Computed values

formula & symmetry & theory & energy of formation [eV/atom] \\
\hline
La$_{2}$ZrPt$_{3}$Ge$_{4}$ & P$\bar{4}$m2 & r²SCAN & -1.03 \\
Y$_{2}$Co$_{2}$Al & C2/c & r²SCAN & -0.26 \\
SrZnGa$_{2}$Ge & Imm2 & r²SCAN & -0.43 \\
C$_{16}$H$_{10}$BrF$_{3}$N$_{2}$O & P$\bar{1}$ & r2SCAN+rVV10 & -0.22 \\